DFT results

HSE06 hybrid DFT predicts that Sn5C3Ge2 (I-4m2) has an electronic DOS in a window of about ±0.2 eV centered on the Fermi energy of 0.055 states/eV per atom.

MACE-MPA-0 (machine-learned potential) gives AlKSeTe (#24) a volume per atom of 33.2 Å³/atom.

r2SCAN meta-GGA gives AgMgZn (#107) a formation energy of -0.12 eV/atom.

DFT (PBEsol) predicts that Ni2PdV (#123) has a volume per atom of 12.0 Å³/atom.

HSE06 hybrid DFT gives F6NbV (#139) a volume per atom of 16.5 Å³/atom.

DFT-LDA gives Al2NP (P-4m2) a volume per atom of 14.4 Å³/atom.

SevenNet-0 (machine-learned potential) predicts that CaNiSi3 (#107) has a bulk modulus of 93 GPa.

HSE06 hybrid DFT predicts that LN-type zinc metatitanate has a formation energy of -2.51 eV/atom. Measurements on ZnTiO3 (R-3) find a formation enthalpy of -309.1 kcal/mol (298 K).

r2SCAN meta-GGA predicts that IO6PtRb (#149) has a minimum optical phonon frequency ω_min at the Γ point (imaginary modes negative) of 68.95 cm^-1, an average electronic part of the relative permittivity of 3.701, a long-wavelength refractive index n_∞ averaged over polarisation directions of 1.924 and a signed birefringence (n_ε − n_ω) of -0.522.

r2SCAN meta-GGA predicts that BaO8TiV2 (#164) (remark: without LO-TO splitting) has a maximum zone-center phonon frequency (no LO-TO splitting) of 989 cm^-1.

MACE-MPA-0 (machine-learned potential) gives Co4NiTi (#216) (remark: without LO-TO splitting) a maximum zone-center phonon frequency (no LO-TO splitting) of 362 cm^-1.

PET-OMat-S (machine-learned potential) predicts that Ga5IrZr3 (#189) has a minimum optical phonon frequency ω_min at the Γ point (imaginary modes negative) of 103.9 cm^-1.

r2SCAN meta-GGA predicts that VZrCN (R-3m) has a volume per atom of 10.6 Å³/atom.

DFT (PBEsol) gives CGa2NV4 (#164) (remark: without LO-TO splitting) a maximum zone-center phonon frequency (no LO-TO splitting) of 726 cm^-1.

r2SCAN meta-GGA predicts that Nb5Zn (#189) has a D_calc of 8.250 g/cc, an average nearest-neighbor distance ⟨d_NN⟩ of 2.895 Å, a lattice parameter along the a axis of 5.027 Å, a lattice constant c of 4.875 Å and an average distance from the Nb site to its 12 nearest neighbors of 2.930 Å.

r2SCAN meta-GGA predicts that ZrSnO4 (Cmmm) has a computed band gap of 2.84 eV.

DFT-LDA gives F4In2Pb (#139) a minimum optical phonon frequency ω_min at the Γ point (imaginary modes negative) of 61.96 cm^-1.

DFT (PBEsol) gives RuY2Zn (#123) (remark: doubtful) a mean carrier speed at the Fermi energy of 4.596 10⁵ m/s.

r2SCAN meta-GGA predicts that CaO6Sc2Zr (#146) (strained +3.6% in shear between [11-20] and [0001]) has a low-frequency dielectric constant of 17.6.

r2SCAN+SOC gives Ta2Si (P4/nmm) an electronic DOS in a window of about ±0.2 eV centered on the Fermi energy of 0.464 states/eV per atom.

PBEsol+D3(BJ) predicts that Al2AsSb (#115) (-1.5% strain along [110], no Poisson relaxation) has a computed band gap of 0.62 eV.

AM05 predicts that CoHf2V3 (#166) (uniaxial [11-20] strain of +2%) has an electronic DOS in a window of about ±0.2 eV centered on the Fermi energy of 0.830 states/eV per atom.

MACE-MPA-0 (machine-learned potential) gives Hg2Mg2Se3Te (#160) (+1% (11-20) biaxial strain) a minimum optical phonon frequency ω_min at the Γ point (imaginary modes negative) of 20.93 cm^-1.

PET-MAD-S 1.6 (machine-learned potential) gives SiC (Imm2) (at 10 GPa) a minimum optical phonon frequency ω_min at the Γ point (imaginary modes negative) of 282.7 cm^-1, an isotropic average of the lattice thermal conductivity tensor at 300 K of 317.4 W/(m K) and an average lattice thermal conductivity of the isotopically pure crystal at 300 K of 352.3 W/(m K). In the lab, SiC (6H, P63mc) shows a thermal conductivity of 4.9 W/(cm K) (293 K, doping 1e17 cm-3).

PET-OMat-S (machine-learned potential) gives RhTiZn6 (#225) a minimum optical phonon frequency ω_min at the Γ point (imaginary modes negative) of 85.58 cm^-1.

r2SCAN meta-GGA predicts that Hg3Te5Zn2 (#160) has a minimum optical phonon frequency ω_min at the Γ point (imaginary modes negative) of 17.02 cm^-1 and a phonon thermal conductivity perpendicular to the c-axis at 300 K of 1.221 W/(m K).

r2SCAN meta-GGA gives AgAl3Ti2 (#65) (remark: without LO-TO splitting) a maximum zone-center phonon frequency (no LO-TO splitting) of 343 cm^-1.

PET-OMat-S (machine-learned potential) predicts that PbS4Si (#82) has a volume per atom of 28.8 Å³/atom.

vdW-DF3-opt2 predicts that SrLaPd2P2 (P-3m1) has an electronic DOS in a window of about ±0.2 eV centered on the Fermi energy of 0.247 states/eV per atom.

PET-OMat-S (machine-learned potential) gives AlGa4P5 (#44) (remark: without LO-TO splitting) a maximum zone-center phonon frequency (no LO-TO splitting) of 430 cm^-1.

HSE06 hybrid DFT gives IrPdZr6 (#139) (fixed Ti6IrPd cell) an electronic DOS in a window of about ±0.2 eV centered on the Fermi energy of 0.524 states/eV per atom.

rev-vdW-DF2 predicts that MoS6W (#103) has a highest zone-center phonon frequency of the computed cell of 545.8 cm^-1.